When Ir in place of one Ru atom 0.3 Å below the Ru(10-11) surface is calculated with RPBE on rescaled rev-vdW-DF2 geometries (remark: the same calculation in rev-vdW-DF2 missed its lab check on pure metals), the substitution energy (Ir taken from solid Ir, Ru returned to solid Ru) is -0.41 eV and the segregation energy (from the like site 4.4 Å deep, negative if this site is favored) is -0.18 eV.